Simulation summary

With HSE06 on r²SCAN+rVV10 geometries, we obtain for HfO2, tetragonal, S.G. P42/nmc, 6.25% of cation sites occupied by Si (in-plane lattice fixed to the polar phase's (001) plane at -3% biaxial strain, most stable orientation of this phase, one Hf30Si2O64 special quasirandom structure) (remark: not checked against measurements; the tetragonal cell is distorted, and is tetragonal only on average) a highest filled level relative to the polar Pca21 film's (aligned at the anions) of -0.12 eV and a lowest empty level relative to the polar Pca21 film's (aligned at the anions) of 0.07 eV.

With HSE06 on r²SCAN+rVV10 geometries, we obtain for antipolar orthorhombic (Pbca) HfO2 with Al on 6.25% of the cation sites and compensating vacancies on 1.56% of the O sites (clamped to the polar phase's (111) plane at +1% biaxial strain, in its own lowest orientation, one quasi-random Hf30Al2O63 cell) (remark: not checked against measurements) a highest filled level relative to the polar Pca21 film's (aligned at the anions) of 0.06 eV and a lowest empty level relative to the polar Pca21 film's (aligned at the anions) of 0.20 eV.

With HSE06 on r²SCAN+rVV10 geometries, we obtain for antipolar Pbca-HfO2 with 3.12% of the host cations replaced by strontium and 1.56% of the oxygen sites left vacant to compensate (in-plane lattice fixed to the polar phase's (001) plane at +1% biaxial strain, most stable orientation of this phase, one Hf31SrO63 special quasirandom structure) (remark: not checked against measurements) a highest filled level relative to the polar Pca21 film's (aligned at the anions) of -0.07 eV and a lowest empty level relative to the polar Pca21 film's (aligned at the anions) of 0.58 eV.

With HSE06 on r²SCAN+rVV10 geometries, we obtain for Ba-doped polar orthorhombic ZrO2 (Pca2₁) with Ba on 3.12% of cation sites and charge-compensating vacancies on 1.56% of O sites (in-plane lattice fixed to the polar phase's (111) plane at +3% biaxial strain, most stable orientation of this phase, one Zr31BaO63 special quasirandom structure) (remark: not checked against measurements) a highest filled level relative to the polar Pca21 film's (aligned at the anions) of 0.00 eV and a lowest empty level relative to the polar Pca21 film's (aligned at the anions) of 0.00 eV.

Calculations on antipolar Pbca-HfO2 with 3.12% of the host cations replaced by magnesium and 1.56% of the oxygen sites left vacant to compensate (in-plane lattice fixed to the polar phase's (001) plane at -3% biaxial strain, most stable orientation of this phase, one Hf31MgO63 special quasirandom structure) with HSE06 on r²SCAN+rVV10 geometries (remark: not checked against measurements) yield a highest filled level relative to the polar Pca21 film's (aligned at the anions) of -0.18 eV and a lowest empty level relative to the polar Pca21 film's (aligned at the anions) of -0.06 eV.

With HSE06 on r²SCAN+rVV10 geometries, we obtain for monoclinic P21/c Hf0.5Zr0.5O2 (in-plane lattice fixed to the polar phase's (111) plane at +1% biaxial strain, most stable orientation of this phase, one Hf16Zr16O64 special quasirandom structure) (remark: not checked against measurements) a highest filled level relative to the polar Pca21 film's (aligned at the anions) of -0.20 eV and a lowest empty level relative to the polar Pca21 film's (aligned at the anions) of -0.19 eV.

With HSE06 on r²SCAN+rVV10 geometries, we obtain for polar orthorhombic (Pca21) Hf0.5Zr0.5O2 with Ca on 3.12% of the cation sites and compensating vacancies on 1.56% of the O sites (clamped to the polar phase's (001) plane at -2% biaxial strain, in its own lowest orientation, one quasi-random Zr16Hf15CaO63 cell) (remark: not checked against measurements) a highest filled level relative to the polar Pca21 film's (aligned at the anions) of -0.05 eV and a lowest empty level relative to the polar Pca21 film's (aligned at the anions) of -0.06 eV.

Calculations on HfO2:Ce (6.25 cat%) in the monoclinic P21/c phase (in-plane lattice fixed to the polar phase's (111) plane at +2% biaxial strain, most stable orientation of this phase, one Hf30Ce2O64 special quasirandom structure) with HSE06 on r²SCAN+rVV10 geometries (remark: not checked against measurements) yield a highest filled level relative to the polar Pca21 film's (aligned at the anions) of -0.14 eV and a lowest empty level relative to the polar Pca21 film's (aligned at the anions) of 0.16 eV.

Calculations on HfO2, tetragonal, S.G. P42/nmc, 6.25% of cation sites occupied by Ti (in-plane lattice fixed to the polar phase's (111) plane at -3% biaxial strain, most stable orientation of this phase, one Hf30Ti2O64 special quasirandom structure) with HSE06 on r²SCAN+rVV10 geometries (remark: not checked against measurements; the tetragonal cell is distorted, and is tetragonal only on average) yield a highest filled level relative to the polar Pca21 film's (aligned at the anions) of -0.18 eV and a lowest empty level relative to the polar Pca21 film's (aligned at the anions) of 0.14 eV.

Calculations on monoclinic P21/c ZrO2 (in-plane lattice fixed to the polar phase's (001) plane at +2% biaxial strain, most stable orientation of this phase) with HSE06 on r²SCAN+rVV10 geometries (remark: not checked against measurements) yield a highest filled level relative to the polar Pca21 film's (aligned at the anions) of 0.05 eV and a lowest empty level relative to the polar Pca21 film's (aligned at the anions) of -0.20 eV.

With HSE06 on r²SCAN+rVV10 geometries, we obtain for polar orthorhombic (Pca21) ZrO2 with Sr on 3.12% of the cation sites and compensating vacancies on 1.56% of the O sites (clamped to the polar phase's (001) plane at +2% biaxial strain, in its own lowest orientation, one quasi-random Zr31SrO63 cell) (remark: not checked against measurements) a highest filled level relative to the polar Pca21 film's (aligned at the anions) of -0.02 eV and a lowest empty level relative to the polar Pca21 film's (aligned at the anions) of 0.08 eV.

With HSE06 on r²SCAN+rVV10 geometries, we obtain for gadolinium-doped ZrO2, monoclinic P21/c polymorph, 6.25% cation-site substitution, 1.56% of O sites vacant as compensation (in-plane lattice fixed to the polar phase's (001) plane at +3% biaxial strain, most stable orientation of this phase, one Zr30Gd2O63 special quasirandom structure) (remark: not checked against measurements; 4f levels left out) a highest filled level relative to the polar Pca21 film's (aligned at the anions) of 0.03 eV and a lowest empty level relative to the polar Pca21 film's (aligned at the anions) of 0.27 eV.